First-principles data

optB88-vdW run on W3GeSi5 in Fmm2 finished: theoretical bandgap = 0.00 eV